Computed values

- α-cristobalite SiO2(101) with 4.9 Q3 silanols (single Si-OH) per nm², reaction O-V(NMe2)3* + H2O → O-V(NMe2)2(OH)* + HNMe2 (co-reactant's ligand exchange; following O-H* + V(NMe2)4 → O-V(NMe2)3* + HNMe2; the grafted V is bonded to one O of the surface), periodic surface cell, 1.63 nm²: ωB97M-V//r2SCAN+rVV10 with a CCSD(T) cluster correction (remark: not checked against measurements; the reference surface isn't in its lowest form; the reference surface relaxed to a lower form) E_ads before reaction (negative = bound) -0.54 eV, energy of reaction between isolated reactants and isolated products -0.05 eV, energy of the adsorbed products relative to the separated reactants, before desorption -0.85 eV, desorption energy E_des (gaseous product) 0.80 eV
- solid Ga(C19H36N3)Cl2 (C19H36N3 has SMILES CC(C)N(C(=NC1CCCCC1)[N-]C1CCCCC1)C(C)C), molecular crystal, sp. gr. C2/c, Z(primitive) = 2, assumed isotypic with the Al analogue: r2SCAN-D4//rev-vdW-DF2 (remark: the same calculation in rev-vdW-DF2 missed its lab check on differences between like compounds) static sublimation energy without vibrational contributions 142.2 kJ mol⁻¹, latent heat of sublimation at 298 K, estimated by subtracting 2RT from the static energy 137.3 kJ mol⁻¹, D4 contribution to ΔE_sub (static) 85.1 kJ mol⁻¹
- sapphire (aluminium oxide), F-Mg pair (FO–MgAl), charge +1, spin 1/2, about C1 symmetry, nucleus: Mg with 1 F at 1.93 Å and 5 O at 1.93 to 2.22 Å, part of the defect, 2.22 Å from the atom with the most spin: DD-PBE0 on HSE06 geometries (remark: HSE06, which gave the structure, may spread the hole too far; the isotropic part lacks core polarization) ²⁵Mg isotropic hyperfine coupling constant 2.44 MHz, anisotropic ²⁵Mg hyperfine coupling constant b (A∥ = a + 2b) -0.61 MHz
- amorphous InGaZnO4 of low density (5.53 g/cm³), O atom (bonded to 2 Ga and 1 Zn; 2.62 Å from the defect) at interstitial H (charge -1; as H on metal; nearest metals Ga at 1.5 Å, Ga at 2.7 Å, Ga at 2.8 Å, Ga at 3.2 Å and Zn at 3.3 Å): LAK on r2SCAN geometries (remark: such values missed their lab check; a learned potential made the glass; usually not the lowest form at this charge; includes a lasting rearrangement of the glass) nuclear quadrupole coupling constant C_Q of ¹⁷O -4.63 MHz